DFT results

| compound | space group | system | theory | remark | result |
|---|---|---|---|---|---|
| Sc2(SeO3)(SeO4)(TeO3) | P21/c | neutral oxygen vacancy (VO) | r²SCAN+rVV10 | - | change of the net moment by a vacancy 0.00 μB |
| Mg2HgTe3 | Cc | - | DFT (r2SCAN) | - | bulk modulus 38 GPa |
| BiTa3O9 | P21/m | (10-2) surface plane | HSE06, as a correction to r²SCAN+rVV10 | about 0.7 eV more on a face of like energy | ionisation energy by HSE06 7.93 eV; electron affinity by HSE06 3.65 eV |
| Hg3BeSe4 | P-43m | - | r²SCAN+rVV10 | - | density 7.55 g/cm³; energy above competing phases 53 meV/atom; cohesive energy 2.47 eV/atom |
| Ni2GaO4 | Fd-3m | - | DFT-PBEsol | - | density 6.12 g/cm³; energy above competing phases 79 meV/atom; states at Fermi level 0.46 per eV per atom |
| Rh2VSn | I4/mmm | - | DFT (r2SCAN) | - | energy of formation -0.49 eV per atom |
| Rb2AgIn7 | P-4m2 | (100) surface plane | DFT (r2SCAN) | perhaps lowered by a distortion | surface energy 0.46 J/m² |
| ScHfN | P3m1 | (10-11) surface plane | DFT (r2SCAN) | - | surface energy 1.53 J/m² |